Simulation summary

an O-vacancy–H complex near the interface of SiO2 on the basal polar faces of 4H-SiC (3.1 Å into the amorphous SiO2 from interface 1, the Si face (0001) of 4H-SiC against SiO2) was studied in HSE06 (remark: one site in one model; not checked against measurements), where its binding energy (positive if bound) relative to interstitial H 4.1 Å into the amorphous SiO2 (Fermi level at the VBM of 4H-SiC) equals 0.26 eV and its binding energy (positive if bound) relative to interstitial H 4.1 Å into the amorphous SiO2 (Fermi level at mid-gap of 4H-SiC) equals 1.52 eV.